Simulation summary

compound & system & theory & remark & result \\
\hline
reaction TiF4* + Si* → TiF3* + SiF* on Si-terminated C49-TiSi2(021) (axes a < c < b) & - & harmonic transition-state theory on r2SCAN+rVV10//rev-vdW-DF2 & the same calculation in rev-vdW-DF2 missed its lab check on barriers; the surface itself rearranges; DFT didn't follow the whole path & common logarithm of the rate constant of the back reaction in s⁻¹ per site, at 300 °C and unit coverages 0.1 \\
low quartz (O$_2$Si) & H–vacancy defect pair (H$_\text{i}$–V$_\text{O}$), charge 0, spin 1/2, about C1 symmetry, nucleus: O with 2 Si at 1.62 to 1.63 Å, 1.63 Å from the atom with the most spin & r2SCAN on HSE06 geometries & this charge is never the stable one & ¹⁷O quadrupole coupling constant -4.53 MHz; spin density integrated over the atom's Voronoi cell 0.068 electrons \\
a-HfO$_2$ (6.7 OH/nm²) & reaction O-H* + HfI4 → O-HfI3* + HI at a full inhibitor layer of ethanol (bound by EtOH + OH* → C2H5O* + H2O; 5.9 per nm²), 1.19 nm² of surface per supercell & rev-vdW-DF2//r2SCAN+rVV10 & not checked against measurements; one patch of a glass that a learned potential made & ΔE, separated reactants → adsorbed products 0.53 eV \\
a shorted capacitor of tetragonal (P4mm) PbTiO3 (001) between Rh-ended RhAl(001) electrodes & 16 cation planes thick, ending in TiO2 below and PbO above, CsCl-type RhAl strained to fit the film, abrupt single-domain model, polarized away from the top interface & RPBE on r2SCAN+rVV10 geometries & not checked against measurements; the electrode is strained by up to 7.8%; carriers spilled into the film in r2SCAN+rVV10, so barriers and fields reflect a pinned band edge, not the interface & out-of-plane electric field in the film (negative when opposite to the polarization) -3.5 MV/cm \\
reaction CH$_2$NC(CH$_3$)NCH$_2$(a) → CH$_2$NC(CH$_3$)NCH(a) + H(a) on δ-Ni$_2$Si(100), Ni termination, b < a < c axis convention & - & harmonic transition-state theory on RPBE//rev-vdW-DF2 & - & log10 of the forward rate constant in s⁻¹ at 200 °C 4.0; log10 of the forward rate constant in s⁻¹ at 300 °C 5.6; log10 of the forward rate constant in s⁻¹ at 400 °C 6.8; common logarithm of the rate constant of the back reaction in s⁻¹ per site, at 300 °C and unit coverages 7.3 \\
a-InGaZnO$_4$ (low density, 4.75 g/cc) & 14 non-hydroxyl O atoms (those within 4 Å of the defect) at an O vacancy holding two H (charge +2; as one H on metal and a hydroxyl; the missing O was bonded to 2 In, 1 Ga and 1 Zn; nearest metals Zn at 2.0 Å, Ga at 2.1 Å, In at 2.6 Å, In at 2.7 Å and Ga at 3.3 Å) & r2SCAN meta-GGA & not checked against measurements; a learned potential made the glass; without the cell's charged background, about 0.2 eV higher per unit of positive charge & mean initial-state O 1s core-level shift (CLS) in binding energy vs. the same atoms without the defect 0.31 eV \\
amorphous Ga-Zn-O with Ga:Zn = 2:1 & O atom (bonded to 3 Ga; 3.67 Å from the defect) at an O vacancy (charge +2; the missing O was bonded to 3 Ga; nearest metals Ga at 2.2 Å, Ga at 2.2 Å, Ga at 2.8 Å, Ga at 3.3 Å and Zn at 3.4 Å) & LAK on r2SCAN geometries & such values missed their lab check; a learned potential made the glass; includes a lasting rearrangement of the glass & ¹⁷O NMR quadrupolar coupling parameter C_Q 4.40 MHz \\
electron-induced ion-pair dissociation of gaseous Ru(CO)$_3$(N$_2$) into N$_2$⁺ and Ru(CO)$_3$⁻ & - & r2SCAN-D4//ωB97X-D3(BJ) & not checked against measurements & minimum energy thermochemically required for the reaction at 0 K 14.56 eV \\
gas-phase dissociation YH(NHMe)2 → Y(NHMe)2 + H & - & B2GP-PLYP-D3(BJ)//ωB97X-D3(BJ) & not checked against measurements & energy required to break the bond at T = 0 K 2.93 eV \\
perovskite-type BaZrO$_3$ & (111) layer, -2% equibiaxial strain, P-1 monodomain, pc axes a ≤ b ≤ c, constant-strain conditions at 0 K & DFT (PBEsol) & not checked against measurements & lowest principal static k-value 40.3; second-largest eigenvalue of the total (electronic + ionic) dielectric tensor 44.9; largest principal static dielectric constant 49.6 \\
reaction Ru(C2H5)Cp(CO)2* → Ru(C2H4)Cp(CO)2* + H* on Ru(0001) precovered with 3.8 NH per nm² & slab area 1.59 × 10⁻¹⁴ cm² per cell & harmonic transition-state theory on optB88-vdW//rev-vdW-DF2 & the same calculation in rev-vdW-DF2 missed its lab check on clean surfaces' barriers; may be too fast, as any rise to the separated fragments isn't counted & log10 of the forward rate constant in s⁻¹ at 200 °C 3.7; log10 of the forward rate constant in s⁻¹ at 300 °C 5.3; log10 of the forward rate constant in s⁻¹ at 400 °C 6.5; log10 of the unblocked reaction probability per gas-surface encounter at 300 °C (no blocking by the layer) 0.0 \\
the reaction Rh(C2H4)2Cp(g) + 3/2 Al(CH3)2Cl(g) → RhAl(s) + 1/2 AlCl3(g) + CpH(g) + 2 C2H4(g) + 3/2 C2H2(g) + 5/2 H2(g) & - & rev-vdW-DF2 & this method missed its lab check, putting depositions too far uphill & ΔE$_{elec}$ of reaction 3.21 eV; free energy of reaction, ΔG$_r$, at 200 °C and a partial pressure of 1 bar for each gas -0.36 eV; free energy of reaction, ΔG$_r$, at 300 °C and a partial pressure of 1 bar for each gas -0.98 eV; free energy of reaction, ΔG$_r$, at 400 °C and a partial pressure of 1 bar for each gas -1.59 eV \\